Simulation summary

Compound, Space group, Case, Theory, Remark, Result
Mo1 Se2 Te2 Ti1, "Pm, monoclinic", -, DFT (LDA), -, N(E) within ~0.4 eV of E_F 0.631 states/eV per atom
C6 Nb1 Ta5, "Pmmm, orthorhombic", -, DFT (PBE), -, N(E) within ~0.4 eV of E_F 0.313 states/eV per atom
Nb1 O8 Ti3, "C2/m, monoclinic", ε_biax = -1% in the (001) plane, DFT (PBEsol), doubtful, N(E) within ~0.4 eV of E_F 0.345 states/eV per atom
FeTaO2S2, P2/m, on the lattice of FeTaO2Se2, DFT (PBEsol), -, N(E) within ~0.4 eV of E_F 0.477 states/eV per atom; spin polarization near E_F -22.77 %; max. atomic spin moment m_s 3.209 μ_B
ordered Ta0.5Nb0.5N, "P-6, hexagonal", -, LAK, doubtful, N(E) within ~0.4 eV of E_F 0.113 states/eV per atom
Ta4W4SiCN4, C222, -, WC, -, N(E) within ~0.4 eV of E_F 0.448 states/eV per atom
Mo1 O8 Sb2 Ta1, "I-4, tetragonal", -, DFT (PBE), doubtful, N(E) within ~0.4 eV of E_F 0.183 states/eV per atom; max. atomic spin moment m_s 0.412 μ_B
Pd, "Fm-3m, cubic", -, r2SCAN+rVV10, "doubtful: the average over energy may be far from the value at the Fermi level itself, and can even change the other way", N(E) within ~0.4 eV of E_F 1.614 states/eV per atom